Ta3O6N (Cm); HSE06 hybrid DFT; min[E<sub>CB2</sub>(k) − E<sub>CB1</sub>(k)] for k near the CBM (HSE06, up to 5 eV) 0.31 eV
wurtzite-derived zinc silicon nitride; HSE06 hybrid DFT; min[E<sub>CB2</sub>(k) − E<sub>CB1</sub>(k)] for k near the CBM (HSE06, up to 5 eV) 1.90 eV
CaMgGeO<sub>4</sub> olivine; HSE06 hybrid DFT; min[E<sub>CB2</sub>(k) − E<sub>CB1</sub>(k)] for k near the CBM (HSE06, up to 5 eV) 1.20 eV
AgAlO2 (P63/mmc); HSE06 hybrid DFT; min[E<sub>CB2</sub>(k) − E<sub>CB1</sub>(k)] for k near the CBM (HSE06, up to 5 eV) 1.53 eV
orthorhombic Y<sub>3</sub>GaO<sub>6</sub> (No. 36); HSE06 hybrid DFT; min[E<sub>CB2</sub>(k) − E<sub>CB1</sub>(k)] for k near the CBM (HSE06, up to 5 eV) 0.94 eV
cubic AcGaO<sub>3</sub> (No. 221); HSE06 hybrid DFT; min[E<sub>CB2</sub>(k) − E<sub>CB1</sub>(k)] for k near the CBM (HSE06, up to 5 eV) 0.40 eV
weberite-type Ho<sub>3</sub>TaO<sub>7</sub>; HSE06 hybrid DFT (remark: without spin-orbit coupling); min[E<sub>CB2</sub>(k) − E<sub>CB1</sub>(k)] for k near the CBM (HSE06, up to 5 eV) 0.17 eV
orthorhombic SrZr<sub>2</sub>O<sub>5</sub> (No. 62); HSE06 hybrid DFT; min[E<sub>CB2</sub>(k) − E<sub>CB1</sub>(k)] for k near the CBM (HSE06, up to 5 eV) 0.00 eV
rhombohedral HoSc(BO<sub>3</sub>)<sub>2</sub> (No. 148); HSE06 hybrid DFT (remark: without spin-orbit coupling); min[E<sub>CB2</sub>(k) − E<sub>CB1</sub>(k)] for k near the CBM (HSE06, up to 5 eV) 0.38 eV
orthorhombic barium indium oxide; HSE06 hybrid DFT; min[E<sub>CB2</sub>(k) − E<sub>CB1</sub>(k)] for k near the CBM (HSE06, up to 5 eV) 2.47 eV
monoclinic PrSbO<sub>4</sub> (No. 14); HSE06 hybrid DFT (remark: without spin-orbit coupling); min[E<sub>CB2</sub>(k) − E<sub>CB1</sub>(k)] for k near the CBM (HSE06, up to 5 eV) 1.85 eV
Bi3SbO7 (P-1); HSE06 hybrid DFT; min[E<sub>CB2</sub>(k) − E<sub>CB1</sub>(k)] for k near the CBM (HSE06, up to 5 eV) 0.19 eV